First-principles data

reaction AlH2(iPr-amd)* → AlH(iPr-amd)* + H* on Al-terminated θ-CuAl2(001), iPr-amd: N,N'-diisopropylacetamidinate / harmonic transition-state theory on RPBE//rev-vdW-DF2 (remark: the reactant is unbound in this method, so this means little) / 200 °C forward rate constant, log10(k/s⁻¹): 12.7 / 300 °C forward rate constant, log10(k/s⁻¹): 13.0 / 400 °C forward rate constant, log10(k/s⁻¹): 13.1
loss of one H atom from adsorbed CH$_{3}$O to the Al/Ir-terminated IrAl(110) surface, leaving HCHO* and H* / harmonic transition-state theory on rev-vdW-DF2 (remark: this method missed its lab check on barriers) / 200 °C forward rate constant, log10(k/s⁻¹): 3.6 / 300 °C forward rate constant, log10(k/s⁻¹): 5.1 / 400 °C forward rate constant, log10(k/s⁻¹): 6.2 / log10(k$_{rev}$/s⁻¹) at 300 °C, per site at unit coverages: 4.7
CH$_{3}$CHC* dissociation to CH$_{2}$CHC* + H* at the (111) surface of iridium / harmonic transition-state theory on rev-vdW-DF2 (remark: this method missed its lab check on barriers) / 200 °C forward rate constant, log10(k/s⁻¹): 5.5 / 300 °C forward rate constant, log10(k/s⁻¹): 6.7 / 400 °C forward rate constant, log10(k/s⁻¹): 7.6 / log10(k$_{rev}$/s⁻¹) at 300 °C, per site at unit coverages: 6.7
the reaction CH3CH* → CH2CH* + H* on Ru/Si-terminated CsCl-type RuSi(110) / harmonic transition-state theory on r2SCAN+rVV10//rev-vdW-DF2 (remark: the same calculation in rev-vdW-DF2 missed its lab check on barriers) / 200 °C forward rate constant, log10(k/s⁻¹): 10.1 / 300 °C forward rate constant, log10(k/s⁻¹): 10.5 / 400 °C forward rate constant, log10(k/s⁻¹): 10.8 / log10(k$_{rev}$/s⁻¹) at 300 °C, per site at unit coverages: 8.0
decomposition of adsorbed cyclo[CH(O)CH$_{2}$CH$_{2}$CHCHCH$_{2}$CH$_{2}$CH] to adsorbed 1,5-cyclooctadiene and adsorbed O on Rh(211), cod: 1,5-cyclooctadiene / harmonic transition-state theory on RPBE//rev-vdW-DF2 / 200 °C forward rate constant, log10(k/s⁻¹): 5.0 / 300 °C forward rate constant, log10(k/s⁻¹): 6.5 / 400 °C forward rate constant, log10(k/s⁻¹): 7.5 / log10(k$_{rev}$/s⁻¹) at 300 °C, per site at unit coverages: -2.4
reaction Al(acac)(CH3)* → Al(acac)* + CH3* on Mo(111), acac: acetylacetonate / harmonic transition-state theory on RPBE//rev-vdW-DF2 / 200 °C forward rate constant, log10(k/s⁻¹): 5.4 / 300 °C forward rate constant, log10(k/s⁻¹): 6.7 / 400 °C forward rate constant, log10(k/s⁻¹): 7.7 / log10(k$_{rev}$/s⁻¹) at 300 °C, per site at unit coverages: 8.0
the reaction RhF* → Rh* + F* on Si-terminated MnP-type RhSi(011) (axes b < a < c) / harmonic transition-state theory on optB88-vdW//rev-vdW-DF2 (remark: the same calculation in rev-vdW-DF2 missed its lab check on barriers; a bond is so stretched that an adsorbate may be little more than its pieces) / 200 °C forward rate constant, log10(k/s⁻¹): 10.3 / 300 °C forward rate constant, log10(k/s⁻¹): 10.7 / 400 °C forward rate constant, log10(k/s⁻¹): 10.9
reaction Ti(cyclo[CCHCHCHCHCH])(C6H6)* → Ti(C6H6)* + cyclo[CCHCHCHCHCH]* on Al-terminated γ-TiAl(110) / harmonic transition-state theory on rev-vdW-DF2 (remark: this method missed its lab check on barriers; the program warned about an electronic state) / 200 °C forward rate constant, log10(k/s⁻¹): 11.0 / 300 °C forward rate constant, log10(k/s⁻¹): 11.3 / 400 °C forward rate constant, log10(k/s⁻¹): 11.5 / log10(k$_{rev}$/s⁻¹) at 300 °C, per site at unit coverages: 9.0
the reaction CH3CCH* → CH2CCH* + H* on N/Ti-terminated TiN(100) / harmonic transition-state theory on optB88-vdW//rev-vdW-DF2 (remark: the same calculation in rev-vdW-DF2 missed its lab check on barriers) / 200 °C forward rate constant, log10(k/s⁻¹): 3.9 / 300 °C forward rate constant, log10(k/s⁻¹): 5.6 / 400 °C forward rate constant, log10(k/s⁻¹): 6.8 / log10(k$_{rev}$/s⁻¹) at 300 °C, per site at unit coverages: 3.4 / log10 of the reaction probability per gas-surface collision at 300 °C: -6.7
H transfer to the surface, SiH$_{3}$OC(CH$_{3}$)(CHC(CH$_{3}$)(O))* → SiH$_{2}$OC(CH$_{3}$)(CHC(CH$_{3}$)(O))* + H*, on Cu(111) / harmonic transition-state theory on RPBE//rev-vdW-DF2 (remark: a lower, chelated state may have been missed; it probably has a faster way to split; the reactant is unbound in this method, so this means little) / 200 °C forward rate constant, log10(k/s⁻¹): 11.8 / 300 °C forward rate constant, log10(k/s⁻¹): 11.8 / 400 °C forward rate constant, log10(k/s⁻¹): 11.9
reaction cyclo[CH2CH2CH2CH2CH]* → cyclo[CH2CH2CH2CHCH]* + H* on Si-terminated TiSi(210) (axes b < c < a) / harmonic transition-state theory on r2SCAN+rVV10//rev-vdW-DF2 (remark: the same calculation in rev-vdW-DF2 missed its lab check on barriers) / 200 °C forward rate constant, log10(k/s⁻¹): 8.0 / 300 °C forward rate constant, log10(k/s⁻¹): 8.9 / 400 °C forward rate constant, log10(k/s⁻¹): 9.5 / log10(k$_{rev}$/s⁻¹) at 300 °C, per site at unit coverages: 9.2
C$_{2}$H$_{6}$* dissociation to C$_{2}$H$_{5}$* + H* at the (111) surface of nickel / harmonic transition-state theory on rev-vdW-DF2 (remark: this method missed its lab check on barriers) / 200 °C forward rate constant, log10(k/s⁻¹): 5.2 / 300 °C forward rate constant, log10(k/s⁻¹): 6.3 / 400 °C forward rate constant, log10(k/s⁻¹): 7.1 / log10(k$_{rev}$/s⁻¹) at 300 °C, per site at unit coverages: 7.6 / log10 of the reaction probability per gas-surface collision at 300 °C: -5.7
loss of one I atom from adsorbed SiF$_{2}$I$_{2}$ to the surface, forming SiF$_{2}$I* and I*, on Si-terminated WSi$_{2}$(112) in the tetragonal phase / harmonic transition-state theory on RPBE//rev-vdW-DF2 (remark: the reactant is unbound in this method, so this means little) / 200 °C forward rate constant, log10(k/s⁻¹): 9.3 / 300 °C forward rate constant, log10(k/s⁻¹): 9.9 / 400 °C forward rate constant, log10(k/s⁻¹): 10.3
CH$_{2}$C(CH)CH$_{2}$* dissociation to CH$_{2}$C(C)CH$_{2}$* + H* at the (0001) surface of ruthenium / harmonic transition-state theory on optB88-vdW//rev-vdW-DF2 (remark: the same calculation in rev-vdW-DF2 missed its lab check on barriers) / 200 °C forward rate constant, log10(k/s⁻¹): 10.7 / 300 °C forward rate constant, log10(k/s⁻¹): 11.2 / 400 °C forward rate constant, log10(k/s⁻¹): 11.5 / log10(k$_{rev}$/s⁻¹) at 300 °C, per site at unit coverages: 8.0
reaction Al(C2H5)(acac)* → Al(acac)* + C2H5* on Al/Rh-terminated RhAl(110), acac: acetylacetonate / harmonic transition-state theory on rev-vdW-DF2 (remark: this method missed its lab check on barriers) / 200 °C forward rate constant, log10(k/s⁻¹): 5.4 / 300 °C forward rate constant, log10(k/s⁻¹): 7.1 / 400 °C forward rate constant, log10(k/s⁻¹): 8.3 / log10(k$_{rev}$/s⁻¹) at 300 °C, per site at unit coverages: 7.3
surface reaction Mo(N(CH$_{3}$)$_{2}$)(NH$_{3}$)(ads) → Mo(NH$_{3}$)(ads) + N(CH$_{3}$)$_{2}$(ads) on Mo/N-terminated β-Mo$_{2}$N(001) / harmonic transition-state theory on rev-vdW-DF2 (remark: this method missed its lab check on barriers) / 200 °C forward rate constant, log10(k/s⁻¹): 5.6 / 300 °C forward rate constant, log10(k/s⁻¹): 7.1 / 400 °C forward rate constant, log10(k/s⁻¹): 8.2 / log10(k$_{rev}$/s⁻¹) at 300 °C, per site at unit coverages: 9.9
the reaction MoBr* + H* → Mo* + HBr* on Si-terminated Mo3Si(110) / harmonic transition-state theory on r2SCAN+rVV10//rev-vdW-DF2 (remark: the same calculation in rev-vdW-DF2 missed its lab check on barriers; only an estimate, as no saddle converged) / log10(k$_{f}$/s⁻¹) at 200 °C, per site at unit coverages: -7.1 / log10(k$_{f}$/s⁻¹) at 300 °C, per site at unit coverages: -3.3 / log10(k$_{f}$/s⁻¹) at 400 °C, per site at unit coverages: -0.6 / log10(k$_{rev}$/s⁻¹) at 300 °C, per site at unit coverages: 13.1
formation of CH$_{2}$CC* and an adsorbed hydrogen atom from CH$_{3}$CC* on silicon-terminated C49-type TiSi$_{2}$(021) (Miller indices for a < c < b) / harmonic transition-state theory on r2SCAN+rVV10//rev-vdW-DF2 (remark: the same calculation in rev-vdW-DF2 missed its lab check on barriers) / 200 °C forward rate constant, log10(k/s⁻¹): 1.7 / 300 °C forward rate constant, log10(k/s⁻¹): 3.6 / 400 °C forward rate constant, log10(k/s⁻¹): 4.9 / log10(k$_{rev}$/s⁻¹) at 300 °C, per site at unit coverages: 3.3
transfer of an N,N'-diisopropylacetamidinato ligand from Al(iPr-amd)Cl2* to the Al/Ni-terminated NiAl(110) surface, leaving AlCl2*, iPr-amd: N,N'-diisopropylacetamidinate / harmonic transition-state theory on r2SCAN+rVV10//rev-vdW-DF2 (remark: the same calculation in rev-vdW-DF2 missed its lab check on barriers) / 200 °C forward rate constant, log10(k/s⁻¹): 8.3 / 300 °C forward rate constant, log10(k/s⁻¹): 9.1 / 400 °C forward rate constant, log10(k/s⁻¹): 9.7 / log10(k$_{rev}$/s⁻¹) at 300 °C, per site at unit coverages: 8.5 / log10 of the reaction probability per gas-surface collision at 300 °C: -0.8
loss of one H atom from adsorbed HN(CH$_{3}$)$_{2}$ to the Al/Co-terminated CoAl(110) surface, leaving CH$_{3}$NHCH$_{2}$* and H* / harmonic transition-state theory on r2SCAN+rVV10//rev-vdW-DF2 (remark: the same calculation in rev-vdW-DF2 missed its lab check on barriers; the slab's lower magnetic state isn't used) / 200 °C forward rate constant, log10(k/s⁻¹): 7.6 / 300 °C forward rate constant, log10(k/s⁻¹): 8.5 / 400 °C forward rate constant, log10(k/s⁻¹): 9.2 / log10(k$_{rev}$/s⁻¹) at 300 °C, per site at unit coverages: 3.5 / log10 of the reaction probability per gas-surface collision at 300 °C: 0.0
*CH$_{2}$NC decomposition to *CH$_{2}$ + *CN over the Ni/Si-terminated (010) facet of NiSi (lattice constants b < a < c) / harmonic transition-state theory on r2SCAN+rVV10//rev-vdW-DF2 (remark: the same calculation in rev-vdW-DF2 missed its lab check on barriers) / 200 °C forward rate constant, log10(k/s⁻¹): 2.5 / 300 °C forward rate constant, log10(k/s⁻¹): 4.5 / 400 °C forward rate constant, log10(k/s⁻¹): 5.9 / log10(k$_{rev}$/s⁻¹) at 300 °C, per site at unit coverages: -1.8
CHNH$_{2}$(ads) → CNH$_{2}$(ads) + H(ads) on Ni-terminated δ-Ni$_{2}$Si(100) (axes b < a < c) / harmonic transition-state theory on r2SCAN+rVV10//rev-vdW-DF2 (remark: the same calculation in rev-vdW-DF2 missed its lab check on barriers) / 200 °C forward rate constant, log10(k/s⁻¹): 6.7 / 300 °C forward rate constant, log10(k/s⁻¹): 8.0 / 400 °C forward rate constant, log10(k/s⁻¹): 9.0 / log10(k$_{rev}$/s⁻¹) at 300 °C, per site at unit coverages: 9.3
the reaction MoCl4* + H* → MoCl3* + HCl* on Si-terminated hexagonal MoSi2(10-11) / harmonic transition-state theory on rev-vdW-DF2 (remark: this method missed its lab check on barriers; the surface itself rearranges; the saddle is only one stage's, and another may be higher; DFT didn't follow the whole path) / log10(k$_{f}$/s⁻¹) at 200 °C, per site at unit coverages: 1.3 / log10(k$_{f}$/s⁻¹) at 300 °C, per site at unit coverages: 3.3 / log10(k$_{f}$/s⁻¹) at 400 °C, per site at unit coverages: 4.7 / log10(k$_{rev}$/s⁻¹) at 300 °C, per site at unit coverages: 5.8
*C$_{2}$H$_{6}$ → *C$_{2}$H$_{5}$ + *H on NiSi$_{2}$(111) (Si-terminated) / harmonic transition-state theory on r2SCAN+rVV10//rev-vdW-DF2 (remark: the same calculation in rev-vdW-DF2 missed its lab check on barriers) / 200 °C forward rate constant, log10(k/s⁻¹): -3.1 / 300 °C forward rate constant, log10(k/s⁻¹): -0.7 / 400 °C forward rate constant, log10(k/s⁻¹): 1.1 / log10(k$_{rev}$/s⁻¹) at 300 °C, per site at unit coverages: -5.2 / log10 of the reaction probability per gas-surface collision at 300 °C: -12.9